Simulation summary

## gallium zinc oxide (amorphous, 1 Ga per 1 Zn), Zn atom (bonded to 4 O; 3.61 Å from the defect) at an O vacancy (charge +2; the missing O was bonded to 3 Ga; nearest metals Ga at 1.8 Å, Ga at 1.8 Å, Ga at 2.3 Å, Zn at 3.3 Å and Zn at 3.4 Å)
r²SCAN results
remark: such values missed their lab check; a learned potential made the glass; includes a lasting rearrangement of the glass; the sign means little, as η is near 1
nuclear quadrupole coupling constant C_Q of ⁶⁷Zn: 21.5 MHz
EFG asymmetry parameter η: 0.95

## Al2O3 on Al0.25Ga0.75N(0001), Al atom (bonded to 1 O at 1.76 Å, 2 N at 1.85 to 1.87 Å and 1 F at 1.91 Å; bonded to the added F; 0.8 Å into the Al0.25Ga0.75N from the interface at the Ga face (0001) of Al0.25Ga0.75N) at an N vacancy with added F (charge +2; 1.4 Å into the Al0.25Ga0.75N from the interface at the Ga face (0001) of Al0.25Ga0.75N) in a stack
HSE results
remark: one small model of the interface; the glass has partly ordered
IAO-derived net atomic charge q(Al) in the ground state: 1.23 e

## amorphous In-Ga-Zn-O (In:Ga:Zn = 2:2:1), O atom (of a hydroxyl; neighbours In at 2.32 Å (which has 6 O), In at 2.34 Å (5 O), In at 2.35 Å (6 O); H at 0.989 Å; 0.99 Å from the defect) at interstitial H (charge +1; as a hydroxyl; nearest metals In at 2.7 Å, Zn at 2.9 Å, In at 3.0 Å, Zn at 3.0 Å and In at 3.0 Å), 1 eV broadening, energy scale calibrated to ZnO's measured peak
r²SCAN with a full core hole results
remark: such values missed their lab check; a learned potential made the glass; includes a lasting rearrangement of the glass
photon energy at which the O K-edge absorption cross section first reaches 0.25 Mb: 532.65 eV
normalized first moment of the O K-edge XAS spectrum over 528–548 eV: 539.38 eV
O K-edge NEXAFS peak position (1st of 3): 533.7 eV
E_peak (O K-edge XAS, 2nd of 3 peaks): 537.7 eV
E_peak (O K-edge absorption, peak 3 of 3): 546.0 eV

## amorphous phase of InGaZnO₄ (3 K/ps quench), O atom (neighbours In at 2.08 Å (which has 5 O), In at 2.10 Å (4 O), In at 2.17 Å (6 O); 2.85 Å from the defect) at an O vacancy (charge 0; the missing O was bonded to 1 In, 1 Ga and 2 Zn; nearest metals Ga at 1.7 Å, Zn at 1.7 Å, In at 2.6 Å, Zn at 2.8 Å and Ga at 3.7 Å), 1 eV broadening, energy scale calibrated to ZnO's measured peak
r²SCAN with half a core hole results
remark: such values missed their lab check; a learned potential made the glass
photon energy at which the O K-edge absorption cross section first reaches 0.25 Mb: 530.92 eV
normalized first moment of the O K-edge XAS spectrum over 528–548 eV: 538.07 eV
O K-edge NEXAFS peak position (1st of 3): 533.1 eV
E_peak (O K-edge XAS, 2nd of 3 peaks): 538.6 eV
E_peak (O K-edge absorption, peak 3 of 3): 546.3 eV